clean W(110), reaction MoCp2H2 → C10H11Mo* + H* (by C-H scission; MoCp2H2 = bis(cyclopentadienyl)dihydridomolybdenum) at a full inhibitor layer of (dimethylamino)trimethylsilane (bound by SiMe3(NMe2) → SiC5H14N* + ½ H2; 2.0 per nm²), surface cell area 1.48 nm² by rev-vdW-DF2//r2SCAN+rVV10 (remark: not checked against measurements; other bonds change too; the inhibitors move aside, over an unknown barrier; the top may be a constrained point on the way into the layer) -> ΔETS (vs. separated reactants) 1.72 eV
amorphous Ta2O5 network, reaction Ta-O + HF → Ta-F + H-O of one molecule with one Ta-O bond, lowest identified by screening such bonds by r2SCAN+rVV10 (remark: barely checked against measurements; a learned potential made the glass; probably about 0.2 eV too low, to judge by coupled cluster on molecules; the search is unsure in glasses with a metal; the molecule may have easier ways to react; the attacked bond doesn't fully break) -> transition state energy ETS (referenced to the free gas and pristine glass) -0.42 eV
amorphous Si3N4 with 4.3 NH2 and 4.3 NH per 100 Å² of surface, reaction WCl5 → WCl5* (in which the surface's Si-N bond parts), surface cell area 1.16 nm² by HSE06-D3(BJ)//r2SCAN+rVV10 (remark: r2SCAN+rVV10 missed its lab check on barriers; its edge-sharing tetrahedra may be unusually reactive; one patch of a glass that a learned potential made; the slab has a lower form) -> ΔETS (vs. separated reactants) -1.31 eV
hydrogenated amorphous silicon carbonitride (a-SiCN:H, 21 at.% H, Si46N32C26H28 cell), reaction Si-C + HF → Si-F + H-C of one molecule with one Si-C bond, lowest identified by screening such bonds by rev-vdW-DF2 on r2SCAN+rVV10 geometries (remark: barely checked against measurements; the glass is a bond-switching model; this glass's gap and easiest reactions may be those of defects; probably about 0.2 eV too low, to judge by coupled cluster on molecules) -> transition state energy ETS (referenced to the free gas and pristine glass) 0.27 eV
Si(100)-(2×1) with H-Si-Si-H surface dimers (one H per dimer atom), reaction Si-H* + Ru(cymene)(chd) → Si-Ru(cymene)(chd·H)* (Ru(cymene)(chd) = (1,3-cyclohexadiene)(p-cymene)ruthenium), surface cell area 1.18 nm² by rev-vdW-DF2//r2SCAN+rVV10 (remark: r2SCAN+rVV10 missed its lab check on barriers; a lower path may exist; the saddle covers only part of the step) -> ΔETS (vs. separated reactants) 0.68 eV
clean Cu(111), reaction HfCl4 → HfCl3* + Cl* at a full inhibitor layer of methanesulfonic acid (bound by MeSO3H → CH3SO3* + ½ H2; 5.4 per nm²), surface cell area 1.48 nm² by rev-vdW-DF2//r2SCAN+rVV10 (remark: not checked against measurements; an inhibitor lifts off the surface, over an unknown barrier; from a constrained structure, not a true saddle; includes a rearrangement of the surface; the inhibitors move aside, over an unknown barrier; the reference layer relaxed to a lower form; the top may be a constrained point on the way into the layer) -> ΔETS (vs. separated reactants) -0.54 eV, change in transition-state energy due to the inhibitor (inhibited − uninhibited, most favorable site on each) 0.10 eV
amorphous Al2O3 film surface with an areal OH density of 7.2/nm², reaction [C5H7O2]* + Mo(NtBu)2(NMe2)2 → NMe2* + [C5H7O2]Mo(NtBu)2(NMe2)* (Mo(NtBu)2(NMe2)2 = bis(tert-butylimido)bis(dimethylamido)molybdenum) at a full inhibitor layer of acetylacetone (enol) (bound by Hacac + OH* → C5H7O2* + H2O; 3.6 per nm²), less one molecule per cell,, surface cell area 1.11 nm² by optB88-vdW//r2SCAN+rVV10 (remark: not checked against measurements; a lower path may exist; one patch of a glass that a learned potential made; the slab has a lower form) -> ΔETS (vs. separated reactants) 1.27 eV
bare Ru(0001), reaction CoCp(CO)2 → C7H4CoO2* + H* (by C-H scission; CoCp(CO)2 = dicarbonyl(cyclopentadienyl)cobalt) at a full inhibitor layer of acetylacetone (enol) (bound by Hacac → C5H7O2* + ½ H2; 2.5 per nm²), 1.57 nm² cell by r2SCAN+rVV10 (remark: not checked against measurements; the inhibitors move aside, over an unknown barrier) -> ΔETS (vs. separated reactants) 0.13 eV, barrier height measured from the adsorbed state 0.88 eV, change in transition-state energy due to the inhibitor (inhibited − uninhibited, most favorable site on each) 3.35 eV, adsorbed-product state energy with respect to the isolated reactants -0.28 eV
amorphous SiO2 film surface with an areal OH density of 4.1/nm², reaction O-H* + MoCl5 → O-MoCl4* + HCl at a full inhibitor layer of bis(dimethylamino)dimethylsilane (bound by SiMe2(NMe2)2 + H* → SiC4H12N* + C2H7N; 2.1 per nm²), surface cell area 1.45 nm² by rev-vdW-DF2//r2SCAN+rVV10 (remark: not checked against measurements; one patch of a glass that a learned potential made; the slab has a lower form) -> ΔETS (vs. separated reactants) 0.40 eV, barrier height measured from the adsorbed state 1.25 eV, change in transition-state energy due to the inhibitor (inhibited − uninhibited, most favorable site on each) 0.71 eV, adsorbed-product state energy with respect to the isolated reactants 0.36 eV, ΔEr for non-interacting reactants going to non-interacting products 0.33 eV
hydrogenated amorphous silicon carbonitride (SiCN:H) with 39% H (modelled as Si36N22C28H54), reaction Si-C + NH3 → Si-NH2 + H-C of one molecule with one Si-C bond, at one 1.9 Å bond picked as typical, with the attacked Si bonded to 1 N and 3 C, and the leaving C to 1 H and 3 Si at angles of 104°, 110° and 121° to the bond by rev-vdW-DF2 on r2SCAN+rVV10 geometries (remark: barely checked against measurements; the glass is a bond-switching model; probably about 0.2 eV too low, to judge by coupled cluster on molecules) -> transition state energy ETS (referenced to the free gas and pristine glass) 2.67 eV, reaction barrier measured from the molecule's most stable state beside the bond 2.51 eV
Cu2O(100) with 5.6 bridging OH per 100 Å² (model for the native oxide on copper), reaction O-H* + Hf(NMe2)4 → O-Hf(NMe2)3* + HNMe2 (Hf(NMe2)4 = tetrakis(dimethylamido)hafnium) at a full inhibitor layer of bis(dimethylamino)dimethylsilane (bound by SiMe2(NMe2)2 + H* → SiC4H12N* + C2H7N; 1.4 per nm²), less one molecule per cell,, surface cell area 1.43 nm² by HSE06-D3(BJ)//r2SCAN+rVV10 (remark: not checked against measurements; an unconfirmed saddle) -> ΔETS (vs. separated reactants) -1.54 eV, barrier height measured from the adsorbed state 0.10 eV
bare TiN(100) slab, reaction [C2H5O]* + MoO2Cl2 → Cl* + [C2H5O]MoO2Cl at a full inhibitor layer of ethanol (bound by EtOH → C2H5O* + ½ H2; 6.7 per nm²), surface cell area 1.78 nm² by rev-vdW-DF2//r2SCAN+rVV10 (remark: not checked against measurements) -> ΔETS (vs. separated reactants) 1.21 eV, adsorbed-product state energy with respect to the isolated reactants 0.77 eV, ΔEr for non-interacting reactants going to non-interacting products 0.69 eV
borophosphosilicate glass with a 3:2:14 molar ratio of boron to phosphorus to silicon (model composition Si28B6P4O75), reaction P=O + NH3 → P(NH2)-OH of one molecule with one P=O bond, reaction at one representative 1.45 Å bond, the attacked phosphorus lying 1.45, 1.57, 1.57 and 1.60 Å from its four bonded O atoms, the double-bonded oxygen joined to 1 P by r2SCAN on r2SCAN+rVV10 geometries (remark: barely checked against measurements; the glass is a bond-switching model; probably about 0.2 eV too low, to judge by coupled cluster on molecules) -> transition state energy ETS (referenced to the free gas and pristine glass) 1.69 eV
amorphous HfO2 with 6.7 OH per nm², reaction [C4H9S]* + HfCl4 → Cl* + [C4H9S]HfCl3 at a full inhibitor layer of butanethiol (bound by BuSH + OH* → C4H9S* + H2O; 3.3 per nm²), 1.19 nm² cell by optB88-vdW//r2SCAN+rVV10 (remark: not checked against measurements; from a constrained structure, not a true saddle; one patch of a glass that a learned potential made; the products lie above the transition state) -> ΔETS (vs. separated reactants) -0.47 eV
amorphous WO3, OH coverage 4.1 nm⁻² (native WOx model), reaction [C2H3O2]* + Ru(EtCp)2 → EtCp* + [C2H3O2]Ru(EtCp) (Ru(EtCp)2 = bis(ethylcyclopentadienyl)ruthenium) at a full inhibitor layer of acetic acid (bound by AcOH + OH* → C2H3O2* + H2O; 3.4 per nm²), surface cell area 1.46 nm² by HSE06-D3(BJ)//r2SCAN+rVV10 (remark: not checked against measurements; from a constrained structure, not a true saddle; its electronic state is in doubt; one patch of a glass that a learned potential made) -> ΔETS (vs. separated reactants) 2.53 eV, barrier height measured from the adsorbed state 3.46 eV
amorphous TiO2 film surface with an areal OH density of 4.1/nm², reaction O-H* + TiCl4 → O-TiCl3* + HCl at a full inhibitor layer of bis(dimethylamino)dimethylsilane (bound by SiMe2(NMe2)2 + H* → SiC4H12N* + C2H7N; 2.0 per nm²), less one molecule per cell,, surface cell area 1.46 nm² by rev-vdW-DF2//r2SCAN+rVV10 (remark: not checked against measurements; one patch of a glass that a learned potential made) -> ΔETS (vs. separated reactants) -0.36 eV, barrier height measured from the adsorbed state 0.48 eV, change in transition-state energy due to the inhibitor (inhibited − uninhibited, most favorable site on each) 0.45 eV, adsorbed-product state energy with respect to the isolated reactants -0.86 eV, ΔEr for non-interacting reactants going to non-interacting products -0.43 eV
clean Mo(110), reaction Ru(EtCp)2 → Ru(EtCp)* + EtCp* (Ru(EtCp)2 = bis(ethylcyclopentadienyl)ruthenium) at a full inhibitor layer of butanethiol (bound by BuSH → C4H9S* + ½ H2; 5.9 per nm²), surface cell area 1.54 nm² by r2SCAN+rVV10 (remark: not checked against measurements; from a constrained structure, not a true saddle; the inhibitors move aside, over an unknown barrier) -> ΔETS (vs. separated reactants) 7.73 eV, barrier height measured from the adsorbed state 8.25 eV, change in transition-state energy due to the inhibitor (inhibited − uninhibited, most favorable site on each) 10.21 eV
hydroxylated monoclinic ZrO2 (-111) surface with a bridging OH density of 4.5 nm⁻², reaction O-H* + Ru(EtCp)2 → O-Ru(EtCp)* + EtCpH (Ru(EtCp)2 = bis(ethylcyclopentadienyl)ruthenium) at a full inhibitor layer of butanal (bound by butanal + H* → C4H9O*; 3.0 per nm²), less one molecule per cell,, surface cell area 1.33 nm² by r2SCAN+rVV10 (remark: not checked against measurements; an unconfirmed saddle) -> ΔETS (vs. separated reactants) 1.35 eV, barrier height measured from the adsorbed state 2.49 eV, change in transition-state energy due to the inhibitor (inhibited − uninhibited, most favorable site on each) 0.56 eV
P-doped silica glass (PSG, atomic P/Si = 1/8, Si32P4O74 supercell), reaction P-O + H2O → P-OH + H-O of one molecule with one P-O bond, for one 1.56 Å P–O bond chosen for a low-energy transition state, attacked P bonded to 4 O, leaving O bonded to 1 P and 1 Si with a bond angle of 153° by r2SCAN+rVV10 (remark: barely checked against measurements; the glass is a bond-switching model; other bonds change too; probably about 0.2 eV too low, to judge by coupled cluster on molecules; the highest of 2 saddles; the H passes by way of another atom; a higher saddle may lie on the way) -> transition state energy ETS (referenced to the free gas and pristine glass) 0.78 eV, reaction barrier measured from the molecule's most stable state beside the bond 1.36 eV
organosilicate glass (SiCOH) with one methyl group to three Si (modelled as Si30C10O55H30), reaction Si-O + HF → Si-F + H-O of one molecule with one Si-O bond, mean over 3 typical bonds by PBE0-D3(BJ) on r2SCAN+rVV10 geometries (remark: barely checked against measurements; the glass is a bond-switching model; probably about 0.2 eV too low, to judge by coupled cluster on molecules; at some sites a higher saddle may lie on the way) -> transition state energy ETS (referenced to the free gas and pristine glass) 1.12 eV, reaction barrier measured from the molecule's most stable state beside the bond 1.49 eV
otherwise H-covered 4H-SiC(0001), reaction B(CH3)3(g) → B(CH3)2* + CH3* (dissociative adsorption) at two neighbouring top atoms (bare Si and bare Si), 0.98 nm² cell by ωB97M-V//r2SCAN+rVV10 (remark: r2SCAN+rVV10 missed its lab check on barriers; a spin crossing wasn't calculated; its electronic state is in doubt) -> relative energy of the transition state (zero = separated reactants) -1.09 eV
native oxide of molybdenum, modeled as amorphous MoO3 with 4.1 OH per nm², reaction OH* + Hacac → acac* + H2O (Hacac = acetylacetone (enol)), surface cell area 1.46 nm² by optB88-vdW//r2SCAN+rVV10 (remark: r2SCAN+rVV10 missed its lab check on barriers; one patch of a glass that a learned potential made) -> ΔETS (vs. separated reactants) -0.67 eV
BSG oxide with a 4:15 B-to-Si atomic ratio (simulation cell Si30B8O72), reaction B-O + H2O → B-OH + H-O of one molecule with one B-O bond, for one 1.37 Å B–O bond chosen for a low-energy transition state, attacked B bonded to 3 O, leaving O bonded to 1 B and 1 Si with a bond angle of 124° by r2SCAN on r2SCAN+rVV10 geometries (remark: barely checked against measurements; the glass is a bond-switching model; probably about 0.2 eV too low, to judge by coupled cluster on molecules) -> transition state energy ETS (referenced to the free gas and pristine glass) 0.44 eV, reaction barrier measured from the molecule's most stable state beside the bond 0.83 eV
bare C54-TiSi2(001), reaction HfCp(NMe2)3 → Hf(C5H5)(NMe2)2* + NMe2* (HfCp(NMe2)3 = (cyclopentadienyl)tris(dimethylamido)hafnium), 1.57 nm² cell by optB88-vdW//r2SCAN+rVV10 (remark: r2SCAN+rVV10 missed its lab check on barriers; a higher saddle may lie on the way; other bonds change too; the slab has a lower form) -> ΔETS (vs. separated reactants) -2.19 eV, highest energy barrier from a minimum lying on the path itself 0.09 eV